DFT results

With B2GP-PLYP-D3(BJ)//ωB97X-D3(BJ), we obtain for the gas-phase dissociative ionization e⁻ + SbMe2(iPr) → SbMe(iPr) + CH3⁺ + 2 e⁻ (remark: not checked against measurements) a thermochemical onset at 0 K of 12.25 eV.
Calculations on the gas-phase ion-pair formation e⁻ + Fe(CO)(NO)2 → Fe(CO)(NO)⁺ + NO⁻ + e⁻ with B2GP-PLYP-D3(BJ)//ωB97X-D3(BJ) (remark: not checked against measurements; a ground state's spin is unsure) yield a thermochemical onset at 0 K of 8.86 eV.
With CCSD(T)//ωB97X-D3(BJ), we obtain for O⁻ production by DEA to gas-phase RuO2Br with RuOBr as the neutral fragment (remark: not checked against measurements; some of this molecule's thresholds have a large triples correction; a ground state's spin is unsure) a thermochemical onset at 0 K of 3.86 eV.
With PBE0-D3(BJ)//ωB97X-D3(BJ), we obtain for the gas-phase dissociative ionization e⁻ + MoCp2(OH)2 → MoCp2(OH) + OH⁺ + 2 e⁻ (remark: not checked against measurements) a thermochemical onset at 0 K of 15.83 eV.
With B2GP-PLYP-D3(BJ)//ωB97X-D3(BJ), we obtain for neutral loss of OH on electron ionization of gaseous SiF2(OH)2 (products: SiF2(OH)⁺ + OH + 2 e⁻) (remark: not checked against measurements) a thermochemical onset at 0 K of 14.07 eV.
Calculations on the gas-phase dissociative ionization e⁻ + IrOCl2 → IrCl2⁺ + O + 2 e⁻ with PBE0-D3(BJ)//ωB97X-D3(BJ) (remark: not checked against measurements) yield a thermochemical onset at 0 K of 14.00 eV.
With PBE0-D3(BJ)//ωB97X-D3(BJ), we obtain for fragmentation of a free SnS molecule into the Sn⁻ anion and atomic sulfur upon electron capture (remark: not checked against measurements) a thermochemical onset at 0 K of 3.56 eV.
Calculations on the gas-phase dissociative electron attachment e⁻ + GaCl(OiPr) → Ga(OiPr) + Cl⁻ with PBE0-D3(BJ)//ωB97X-D3(BJ) (remark: not checked against measurements) yield a thermochemical onset at 0 K of -1.27 eV.
With CCSD(T)//ωB97X-D3(BJ), we obtain for the gas-phase ion-pair formation e⁻ + S(OMe)2 → S(OMe)⁻ + OCH3⁺ (rearranged) + e⁻ (remark: not checked against measurements) a thermochemical onset at 0 K of 8.22 eV.
With PBE0-D3(BJ)//ωB97X-D3(BJ), we obtain for the gas-phase electron-impact dissociative ionization V(SiH3)Cl3 + e⁻ → Cl⁺ + V(SiH3)Cl2 + 2e⁻ (remark: not checked against measurements) a thermochemical onset at 0 K of 16.39 eV.
Calculations on the gas-phase dissociative ionization e⁻ + CCl2I → CClI⁺ + Cl + 2 e⁻ with B2GP-PLYP-D3(BJ)//ωB97X-D3(BJ) (remark: not checked against measurements) yield a thermochemical onset at 0 K of 11.46 eV.
With r2SCAN-D4//ωB97X-D3(BJ), we obtain for the gas-phase dissociative electron attachment e⁻ + BHMe2 → BHMe⁻ + CH3 (remark: not checked against measurements) a thermochemical onset at 0 K of 4.32 eV.
With PBE0-D3(BJ)//ωB97X-D3(BJ), we obtain for the gas-phase dissociative ionization e⁻ + EtOH → CH2OH + CH3⁺ + 2 e⁻ (parent molecule: ethanol) a thermochemical onset at 0 K of 13.56 eV.
With ωB97M-V//ωB97X-D3(BJ), we obtain for the gas-phase dissociative ionization e⁻ + Si(vinyl)Cl → Si(vinyl) + Cl⁺ + 2 e⁻ (remark: not checked against measurements) a thermochemical onset at 0 K of 17.59 eV.
Calculations on the gas-phase DEA reaction TiOF2 + e⁻ → TiOF⁻ + F with PBE0-D3(BJ)//ωB97X-D3(BJ) (remark: not checked against measurements; a ground state's spin is unsure) yield a thermochemical onset at 0 K of 4.74 eV.
With B2GP-PLYP-D3(BJ)//ωB97X-D3(BJ), we obtain for the gas-phase dissociative electron attachment e⁻ + Hf(NMe2)2(OiPr) → Hf(NMe2)(OiPr)⁻ + NMe2 (remark: not checked against measurements) a thermochemical onset at 0 K of 3.73 eV.
With r2SCAN-D4//ωB97X-D3(BJ), we obtain for the gas-phase dissociative electron attachment e⁻ + BiPh2 → BiPh⁻ + Ph (remark: not checked against measurements) a thermochemical onset at 0 K of 0.79 eV.
With r2SCAN-D4//ωB97X-D3(BJ), we obtain for electron-induced heterolytic cleavage of gas-phase SnO into the Sn cation and the O anion (remark: not checked against measurements) a thermochemical onset at 0 K of 11.20 eV.
With CCSD(T)//ωB97X-D3(BJ), we obtain for the gas-phase dissociative ionization e⁻ + Zr(SiH3)Cl3 → Zr(SiH3)Cl2⁺ (rearranged) + Cl + 2 e⁻ (remark: not checked against measurements) a thermochemical onset at 0 K of 12.20 eV.
Calculations on the gas-phase ion-pair formation e⁻ + Zr(SiMe3)Cl3 → ZrCl3⁻ + SiMe3⁺ + e⁻ with B2GP-PLYP-D3(BJ)//ωB97X-D3(BJ) (remark: not checked against measurements; a ground state's spin is unsure; spin-contaminated) yield a thermochemical onset at 0 K of 7.39 eV.
Calculations on dissociative ionization of gas-phase WF3Cl by electron impact to give WF2Cl⁺ + F + 2e⁻ with ωB97M-V//ωB97X-D3(BJ) (remark: not checked against measurements; a ground state's spin is unsure) yield a thermochemical onset at 0 K of 13.59 eV.
With CCSD(T)//ωB97X-D3(BJ), we obtain for the gas-phase dissociative ionization e⁻ + PdMe2 → PdMe⁺ + CH3 + 2 e⁻ (remark: not checked against measurements) a thermochemical onset at 0 K of 10.14 eV.
With B2GP-PLYP-D3(BJ)//ωB97X-D3(BJ), we obtain for the gas-phase ion-pair formation e⁻ + OsOF4 → OsOF3⁺ + F⁻ + e⁻ (remark: not checked against measurements) a thermochemical onset at 0 K of 10.87 eV.
With r2SCAN-D4//ωB97X-D3(BJ), we obtain for the gas-phase ion-pair formation e⁻ + CuH2 → CuH⁺ + H⁻ + e⁻ (remark: not checked against measurements) a thermochemical onset at 0 K of 10.38 eV.